First-principles data

cubic Ba2O6SnTi (Fm-3m, No. 225), under an applied pressure of 6 GPa; LDA; computed band gap: 3.26 eV